DFT results

Within PBEsol, a neutral Cd vacancy (site 1 of 4) in Cd4Zn3S4Se3 (R3m) (42-atom cell, from the pure elements) is found to have a defect formation energy of 3.60 eV.

The neutral point defect P_Al (site 1 of 4) in tetragonal Al7 P1 Sb6 (I-4m2) (28-atom supercell, elemental reference states) was studied in MACE-MPA-0 (machine-learned potential), where its defect formation energy equals 1.50 eV.

Within LDA, the neutral point defect S_Tl (6-fold site) in rhombohedral Pd3 S2 Tl2 (R-3m) (28-atom supercell, elemental reference states) (remark: doubtful: it includes the strain energy of another functional's geometry) is found to have a defect formation energy of 1.11 eV.

A neutral Ir vacancy (site 1 of 2) in Ir (C2/m) (27-atom cell, from the pure elements) was studied in PET-OMAD-S (machine-learned potential), where its defect formation energy equals 1.67 eV.

A neutral Ir-on-Y antisite in YIrZn4 (F-43m) (24-atom cell, from the pure elements) was studied in BLYP (remark: doubtful: it includes the strain energy of another functional's geometry), where its defect formation energy equals 2.83 eV.

Within PET-MAD-S 1.6 (machine-learned potential), the neutral point defect Pt_La (next to 3 Au and 10 Zn) in orthorhombic Au1 La2 Pt1 Zn4 (Amm2) (32-atom supercell, elemental reference states) is found to have a defect formation energy of 1.77 eV.

Within PBEsol, the neutral point defect Ag_In in trigonal Ag1 Au1 In3 Pt1 Y3 (P3) (27-atom supercell, elemental reference states) is found to have a defect formation energy of 0.63 eV.

The neutral point defect Zn_Tl in monoclinic Li1 Se2 Tl1 Zn1 (C2/m) (30-atom supercell, elemental reference states) was studied in r2SCAN, where its defect formation energy equals 1.73 eV.